First-principles data

With DD-RSH-CAM, we obtain for the yttrium indium oxide YIn3O6 (R3, #146) a calculated Eg (direct) of 4.735 eV.

With mBEEF, we obtain for K2TeS3 (Cc) (remark: doubtful: it includes the strain energy of another functional's geometry) an E_f of -0.89 eV/atom.